DFT results

rhombohedral Na4Y3ScTe8 (R-3m, no. 166) was studied in r2SCAN+rVV10, where its average net Bader charge per Na atom equals 0.85 e, its average net Bader charge per Y atom equals 1.87 e, its average net Bader charge per Sc atom equals 1.73 e and its average net Bader charge per Te atom equals -1.35 e.
tetragonal Tl5In2GaSe8 (P-42m, no. 111) was studied in r2SCAN+rVV10, where its average net Bader charge per Tl atom equals 0.60 e, its average net Bader charge per In atom equals 1.12 e, its average net Bader charge per Ga atom equals 1.07 e and its average net Bader charge per Se atom equals -0.79 e.